Computed values

orthorhombic InGaAl3Sb5 (Imm2) by r2SCAN -> density 4.772 g/cm^3, average nearest-neighbor distance 2.690 Å, lattice parameter a 4.421 Å, length of lattice vector b 4.421 Å, unit-cell parameter c 31.13 Å, average distance from the Sb site to its 4 nearest neighbors 2.704 Å
PbSi3 (P-4m2) by r2SCAN -> density 4.971 g/cm^3, average nearest-neighbor distance 2.460 Å, lattice parameter a 4.070 Å, unit-cell parameter c 5.878 Å, average distance from the Pb site to its 4 nearest neighbors 2.625 Å